DFT results

According to HSE06 hybrid DFT, interstitial C near the interface of SiO2 on the polar faces of 4H-SiC (0.7 Å into the 4H-SiC from interface 2, the C face, (000-1), of 4H-SiC against SiO2, bonded to 1 C + 3 Si at charge +2, bonded to 1 C + 1 H + 2 Si at charge -2) (remark: one site in one model; this method missed its lab check; includes rebonding) has an ε_vert(+1 → 0) − E_VBM of 4H-SiC of 2.88 eV, a lattice relaxation energy following the vertical +1 → 0 transition of 1.70 eV and a mass-weighted distortion ΔQ (+1/0) of 5.2 amu^½ Å.